Simulation summary

Ag3BaTe3 in R-3, iodine substituting for tellurium (ITe), substituted fraction x = 1/12 by HSE06 → electronic DOS in a window of about ±0.4 eV centered on the Fermi energy 0.437 states/eV per atom